Sc3Al (P6_3/mmc) | DFT-r2SCAN | bulk modulus 69 GPa
Sn4TeSe3 (Pm) | r²SCAN+rVV10 | bulk modulus 29 GPa